Crystal & System & Theory & Remark & Interatomic distance between bonded Si and Cl atoms [Å] & Smallest bond length d(Si–Ge) [Å] & Largest bonded Si–Ge distance [Å] & Silicon–fluorine bond distance to the adsorbate [Å] \\
\hline
Cl-terminated Si0.5Ge0.5(100)-(2×1) (one Cl per dimer atom) & surface Si atom (bonded to Cl and 2 Ge, and to F of the adsorbate; 1.2 Å below the adsorbate-free surface's top heavy atom) beside reacted F2 (split into 2 × F (on Si)), adsorbate coverage of 0.82 per nm² & r²SCAN+rVV10 & one random arrangement of the alloy; other products may be lower & 2.03 & 2.44 & 2.45 & 1.61 \\